Computed values

Q: What does r²SCAN give for interstitial O (O_i) in α-quartz SiO2 (net spin 0 μB at charge 0 and 1 μB at charge -1) (remark: a lower electronic state was found; such barriers missed their lab check, and real ones can be far lower)?
A: The classical hole-capture energy barrier from the crossing of the configuration-coordinate curves, initial charge -1 is 0.02 eV.

Task: estimate the DD-r2SCAN result for a vacancy on the Ga sublattice (VGa) in InGaZnO4 (space group P2/m, no. 10) (with its cations ordered, net spin 1 μB at charge -2 and 0 μB at charge -3) (remark: one charge is never the lowest (negative U); the same atoms are lower as another defect; the carrier changes its orbital on the way; from an extrapolated curve; such barriers missed their lab check, and real ones can be far lower).
Answer: classical hole-capture energy barrier from the crossing of the configuration-coordinate curves, initial charge -3 0.37 eV

Q: What does r²SCAN give for H at an interstitial site (H_i) in alpha-Al2O3 (net spin 1 μB at charge 0 and 0 μB at charge -1) (remark: one charge is never the lowest (negative U); from an extrapolated curve; such barriers missed their lab check, and real ones can be far lower)?
A: The classical hole-capture energy barrier from the crossing of the configuration-coordinate curves, initial charge -1 is 0.48 eV.

Q: What does HSE give for Ge at the N position (GeN) in AlN (net spin 3 μB at charge +2 and 2 μB at charge +1) (remark: such barriers missed their lab check, and real ones can be far lower)?
A: The classical hole-capture energy barrier from the crossing of the configuration-coordinate curves, initial charge +1 is 0.44 eV and the Marcus activation energy for hole capture by the defect in charge state +1 is 0.36 eV.